We ran mBEEF on CuCo (space group Pm$\bar{3}$m, no. 221) (remark: doubtful: the cell isn't fully relaxed) and found that its net magnetic moment μ is 0.90 μB per atom. When Co$_{6}$TiGe$_{5}$ (space group Cmmm, no. 65) is calculated with HSEsol, the net magnetic moment μ is 0.52 μB per atom. We ran r2SCAN meta-GGA on MnNiCa$_{3}$O$_{6}$ (space group R$\bar{3}$c, no. 167) (-2.4% biaxial strain parallel to (11$\bar{2}$0)) (remark: not the ground state) and found that its net magnetic moment μ is 0.45 μB per atom. We ran GGA-PBEsol on Pb2FeMoO6 (space group P4/mmm) and found that its net magnetic moment μ is 0.33 μB per atom. We ran DFT-LDA on CrNiSi (space group Pnma) (spins up-down-up-down) and found that its net magnetic moment μ is 0.00 μB per atom. When BaV3O8 (space group C2/m) (+1% biaxial strain in the (001) plane) is calculated with r2SCAN meta-GGA, the net magnetic moment μ is 0.08 μB per atom. We ran r2SCAN meta-GGA on TaMnNiRh (space group I-4m2) (+1.5% uniaxial strain along [001], other dimensions held) and found that its net magnetic moment μ is 0.00 μB per atom. We ran r2SCAN+SOC on double perovskite NbErBa$_{2}$O$_{6}$ and found that its net magnetic moment μ is 0.30 μB per atom. When MnCdOS (space group Pmmn, no. 59) (parallel spin configuration) is calculated with r2SCAN meta-GGA, the net magnetic moment μ is 1.14 μB per atom. We ran DFT-LDA on LiEuP (space group P6$_{3}$/mmc, no. 194) and found that its net magnetic moment μ is 2.33 μB per atom. We ran GGA-PBEsol on MoBaSe$_{3}$ (space group P6$_{3}$/mmc, no. 194) and found that its net magnetic moment μ is 0.26 μB per atom. We ran r2SCAN+rVV10 on FeAc$_{2}$NaSe$_{6}$ (space group Fm$\bar{3}$m, no. 225) and found that its net magnetic moment μ is 0.32 μB per atom. When CuCoRhF6 (space group P312) is calculated with AM05+U, the net magnetic moment μ is 0.33 μB per atom. When In$_{5}$MnLa (space group P4/mmm, no. 123) ((100)-plane biaxial strain: +1%, cell clamped out of plane) is calculated with GGA-PBEsol, the net magnetic moment μ is 0.39 μB per atom. When GaMn$_{2}$AgTe$_{4}$ (space group I$\bar{4}$2m, no. 121) (with the lattice vectors of AgCd$_{2}$GaTe$_{4}$) is calculated with GGA-PBEsol, the net magnetic moment μ is 1.24 μB per atom. When MnSr$_{3}$O (space group Pm$\bar{3}$m, no. 221) is calculated with r2SCAN+rVV10, the net magnetic moment μ is 0.99 μB per atom.